Computed values

wurtzite MgSe by r2SCAN+rVV10 => depth of the self-trapped hole's level 0.73 eV, hole self-trapping energy 0.023 eV
LaGaTeO6 (space group P-31c) by r2SCAN+rVV10 => depth of the self-trapped hole's level 1.99 eV, hole self-trapping energy 0.711 eV
SrGeO2(OH)2 (space group Cc) by r2SCAN => depth of the self-trapped hole's level 2.68 eV, hole self-trapping energy 1.05 eV
Ca3TeO6 (space group R-3) by r2SCAN => depth of the self-trapped hole's level 2.07 eV, hole self-trapping energy 0.686 eV